First-principles data

orthorhombic ordered Ba$_{0.5}$Sr$_{0.5}$TiO$_{3}$ (Amm2) was studied in DFT-PBE, where its mean electron mass equals 0.64 m_e.
Within DFT (LDA), orthorhombic Pt1 Si2 Zr1 (Pmn2$_{1}$) (+3% biaxial strain in the (001) plane) is found to have a density of states within about 0.2 eV of the Fermi level of 0.290 states/eV per atom, an energy relative to the unstrained cell of 25.24 meV/atom and a mean in-plane stress, positive in tension of 8.429 GPa.
monoclinic ordered Sn$_{0.25}$Si$_{0.25}$Ge$_{0.5}$ (C2/m) (+1% biaxial strain in the (001) plane) was studied in PET-OMat-S (machine-learned potential), where its energy relative to the unstrained cell equals 1.724 meV/atom and its mean in-plane stress, positive in tension equals 1.062 GPa.
tetragonal ordered Hf$_{0.5}$Zr$_{0.5}$O$_{2}$ (P4/mmm) (at 4 GPa) was studied in DFT-PBE, where its volume equals 11 Å³/atom.
Within DFT (LDA), a 2D form of Hf1 S1 Se1 is found to have a lowest optical phonon at the zone centre (negative if imaginary) of 108.0 cm⁻¹.
Within PBE+D3(BJ), hexagonal Hf1 Se4 W1 (P$\bar{6}$m2) is found to have an energy of formation of -0.8 eV/atom.
Within DFT-PBE, tetragonal In1 P1 S4 (I$\bar{4}$) (at 4 GPa) is found to have a hole mass (harmonic mean over directions) of 0.780 m_e.
Within GFN1-xTB (tight binding), monoclinic ordered CoGe$_{0.25}$Si$_{0.75}$ (P2$_{1}$) (at 10 GPa) is found to have a volume of 11 Å³/atom.
orthorhombic Ba1 Fe1 O7 V2 (Pmn2$_{1}$) was studied in PBE+U, where its net moment equals 0.5 μB/atom.
Within DFT-r2SCAN, InAlPAs (P3m1) is found to have a lattice constant a of 4.082 Å, a lattice constant c of 20.19 Å, a density of 4.236 g/cm³ and a mean distance to the nearest neighbour of 2.468 Å.
Within DFT-PBE, rhombohedral Cd1 Se2 Sn1 (R$\bar{3}$m) is found to have a density of 6.267 g/cm³, a mean distance to the nearest neighbour of 2.923 Å, a lattice constant a of 4.198 Å, a lattice constant c of 20.27 Å and a mean distance from the Cd site to its 6 nearest neighbours of 2.891 Å.
trigonal ordered MoSTe$_{0.5}$Se$_{0.5}$ (P3m1) (+1% uniaxial strain along [11-20]) was studied in rev-vdW-DF2, where its lattice constant a equals 3.293 Å, its lattice constant c equals 25.69 Å, its density equals 6.330 g/cm³, its mean distance to the nearest neighbour equals 2.490 Å, its shortest distance from Te to its first shell of neighbours equals 2.712 Å and its longest distance from Te to its first shell of neighbours equals 2.720 Å.